{"compound": "ThNiCu", "space_group": "Pmma", "system": "neutral Ni vacancy", "method": "r²SCAN", "net moment change per monovacancy (ΔM_vac) [μB]": 0.00}
{"compound": "BaAg2Te2", "space_group": "Pnma, No. 62", "system": "neutral point defect V_Te", "method": "r²SCAN+rVV10", "net moment change per monovacancy (ΔM_vac) [μB]": 0.00}
{"compound": "AgCoPO4", "space_group": "P-1, No. 2", "system": "neutral point defect V_O", "method": "r²SCAN+U", "net moment change per monovacancy (ΔM_vac) [μB]": 0.00}
{"compound": "CuPtS2", "space_group": "Pmna, No. 53", "system": "neutral point defect V_Cu", "method": "r²SCAN", "net moment change per monovacancy (ΔM_vac) [μB]": 0.00}
{"compound": "MgNiSiO4 olivine", "system": "neutral point defect V_Ni", "method": "r²SCAN+U", "net moment change per monovacancy (ΔM_vac) [μB]": 4}
{"compound": "NaAlSi3O8", "space_group": "P-1, No. 2", "system": "neutral point defect V_O", "method": "r²SCAN", "net moment change per monovacancy (ΔM_vac) [μB]": 0.00}
{"compound": "Ag2W2O7", "space_group": "P-1", "system": "neutral O vacancy", "method": "r²SCAN", "net moment change per monovacancy (ΔM_vac) [μB]": 0.00}
{"compound": "Ca3Ga2N4", "space_group": "C2/c, No. 15", "system": "neutral point defect V_N", "method": "r²SCAN", "net moment change per monovacancy (ΔM_vac) [μB]": 1}
{"compound": "La2GaN", "space_group": "Cmcm, No. 63", "system": "neutral point defect V_N", "method": "r²SCAN", "net moment change per monovacancy (ΔM_vac) [μB]": 0.00}
{"compound": "PtGaO4", "space_group": "I4_1md, No. 109", "system": "neutral point defect V_O", "method": "r²SCAN", "net moment change per monovacancy (ΔM_vac) [μB]": -1.78}
{"compound": "KLa2NbO6", "space_group": "C2/m, No. 12", "system": "neutral point defect V_La", "method": "r²SCAN", "net moment change per monovacancy (ΔM_vac) [μB]": 1}
{"compound": "Y3GeN2", "space_group": "C2/m, No. 12", "system": "neutral point defect V_N", "method": "r²SCAN", "net moment change per monovacancy (ΔM_vac) [μB]": 0.00}
{"compound": "BiInSe3", "space_group": "R3m", "system": "neutral Se vacancy", "method": "HSE06+D3", "net moment change per monovacancy (ΔM_vac) [μB]": 0.00}
{"compound": "BaRu3O9", "space_group": "P2_1/m, No. 11", "system": "neutral point defect V_O", "method": "r²SCAN", "net moment change per monovacancy (ΔM_vac) [μB]": 0.00}
{"compound": "La2InTe", "space_group": "Cmcm, No. 63", "system": "neutral point defect V_Te", "method": "r²SCAN+rVV10", "net moment change per monovacancy (ΔM_vac) [μB]": 0.00}
{"compound": "NbSiO4", "space_group": "I41/a", "system": "neutral Si vacancy", "method": "r²SCAN", "net moment change per monovacancy (ΔM_vac) [μB]": 4}
{"compound": "Y4HgSe2", "space_group": "Cmcm, No. 63", "system": "neutral point defect V_Se", "method": "r²SCAN+rVV10", "net moment change per monovacancy (ΔM_vac) [μB]": 0.00}
{"compound": "FeVO4", "space_group": "Cmcm, No. 63", "system": "neutral point defect Vac_O", "method": "r²SCAN", "net moment change per monovacancy (ΔM_vac) [μB]": 0.89}
{"compound": "CaTiO3", "space_group": "R-3, No. 148", "system": "neutral point defect V_O", "method": "r²SCAN+U", "net moment change per monovacancy (ΔM_vac) [μB]": 0.00}
{"compound": "Ti4ZnN2", "space_group": "Cmcm", "system": "neutral N vacancy", "method": "r²SCAN", "net moment change per monovacancy (ΔM_vac) [μB]": 0.00}
{"compound": "Y5Hf3N8", "space_group": "R-3m, No. 166", "system": "neutral point defect V_N", "method": "r²SCAN", "net moment change per monovacancy (ΔM_vac) [μB]": 0.00}
{"compound": "Fe2Pt", "space_group": "I41/amd", "system": "neutral Fe vacancy", "method": "r²SCAN", "net moment change per monovacancy (ΔM_vac) [μB]": -2.46}
{"compound": "Cd5Te4Se", "space_group": "I-4", "system": "neutral Cd vacancy", "method": "r²SCAN+rVV10", "net moment change per monovacancy (ΔM_vac) [μB]": 0.00}
{"compound": "Ag2GaBS4", "space_group": "I-4, No. 82", "system": "neutral point defect V_Ag", "method": "r²SCAN", "net moment change per monovacancy (ΔM_vac) [μB]": 0.00}